DFT results

r²SCAN predicts that ordered Cs0.8K0.2Au (space group P4/mmm) has a calculated band gap of 0.7 eV.